Calculated properties

Calculations on an As dangling bond (backed by one Al, one Ga and one In) with added Br near the interface of Al2O3 on As-terminated In0.5Ga0.5As(001) (0.8 Å into the In0.5Ga0.5As from interface 2, the lower As-terminated (001) face of In0.5Ga0.5As against Al2O3) with HISS (remark: one site in one model; the site was built around H, so may be tight; a lower structure may be missing; the passivant doesn't stay bonded at the defect; the defect moves or rebonds away from this site; not checked against measurements) yield a binding energy (positive if bound) relative to a free Br atom (charge -1 before and after) of 2.69 eV and a binding energy (positive if bound) relative to a free Br atom (Fermi level at the CBM of In0.5Ga0.5As) of 2.69 eV.